First-principles data

Crystal; Symmetry; System; Functional; Remark; Total energy with respect to the Amm2 structure [meV per atom]
tetragonal BaTiO3; P4mm; -; DFT-PBEsol; -; 1.02
Sr2HfTiO6; Fm-3m; -; PBEsol+U; doubtful: it includes the strain energy of another functional's geometry; -18.90
BaCaZr2O6; P4/mmm; -; LAK; doubtful: it includes the strain energy of another functional's geometry; 21.49
NbSe2F; P212121; -; DFT-PBE; doubtful: it includes the strain energy of another functional's geometry; -50.63
Sn2ZrTiO6; P4mm; -; DFT-PBEsol; doubtful: it includes the strain energy of another functional's geometry; -13.81
Pb2SSe; P4/mmm; -; rSCAN; doubtful: it includes the strain energy of another functional's geometry; -30.99
Sr2ZrTiO6; I4/m; -; DFT-r2SCAN; -; -26.20
cesium niobate (CsNbO3); P4mm; -; DFT-PBEsol; doubtful: it includes the strain energy of another functional's geometry; -77.79
BaPbZr2O6; P4/mmm; -; DFT-PBEsol; doubtful: it includes the strain energy of another functional's geometry; 16.22
CsCl-type CoFe; -; -; revPBE; doubtful: it includes the strain energy of another functional's geometry; -54.75
Pb2HfTiO6; R3m; -; DFT (LDA); doubtful: it includes the strain energy of another functional's geometry; -5.47
KLaHf2O6; Fm-3m; -; MACE-MPA-0 (machine-learned potential); -; 88.40
BaSrZr2O6; Amm2; initial space group Cm; DFT-r2SCAN; -; 0.00
tetragonal perovskite RbTaO3; P4mm; -; r2SCAN+D3(BJ)-ATM; -; 0.07
NaLaZr2O6; Fm-3m; -; DFT-PBEsol; doubtful: it includes the strain energy of another functional's geometry; 105.1
SiSn; P63mc; -; PET-OMat-S (machine-learned potential); -; -196.4
KLaTi2O6; P4/mmm; initial space group Cm; DFT-PBEsol; -; 0.00
Ba2SnTiO6; Fm-3m; -; rigid-ion Morse (force field); doubtful; -6.86
SZO (SrZrO3); P4mm; -; DFT-PBE; -; -0.60
Sr2ZrHfO6; I4/m; -; DFT-r2SCAN; doubtful: it includes the strain energy of another functional's geometry; -34.37
MgZnO2; R-3m; -; rigid-ion Morse (force field); -; -1.48
KAlZr2O6; Amm2; initial space group Cm; DFT-PBEsol; -; 0.00
cubic SrTiO3; Pm-3m; -; DFT-PBE; -; 1.84
NaYZr2O6; Amm2; initial space group Cm; DFT-PBE; -; 0.00
K2TaNbO6; P4/mmm; -; LAK; doubtful: it includes the strain energy of another functional's geometry; 3.18
PtCu; P4/mmm; -; DFT-PBE; doubtful: it includes the strain energy of another functional's geometry; -167.9
Pb2ZrTiO6; R3m; -; DFT-r2SCAN; doubtful: it includes the strain energy of another functional's geometry; -5.23
Ge2SSe; R-3m; -; DFT (LDA); doubtful: it includes the strain energy of another functional's geometry; -28.77
cubic PbZrO3; Pm-3m; -; WC; doubtful: it includes the strain energy of another functional's geometry; 43.39
Sr2ZrSnO6; P4mm; -; rigid-ion Morse (force field); doubtful; -0.01
β-nickel monoaluminide; -; -; EAM (force field); -; 60.93
KYSn2O6; Fm-3m; -; AM05; doubtful: it includes the strain energy of another functional's geometry; 175.7